| compound | symmetry | method | calculated bandgap energy [eV] |
|---|---|---|---|
| rhombohedral Ca3AtI5 | #146 | HSE06+D3 | 4.64 |